Q: What does r2SCAN meta-GGA give for the (110) surface of CuAlSnSe₄ in I4̄?
A: The surface energy γ is 0.6 J m-2.

Q: What does r2SCAN+U give for Co₃In₂O₈ in C2/m?
A: The compression modulus is 198 GPa.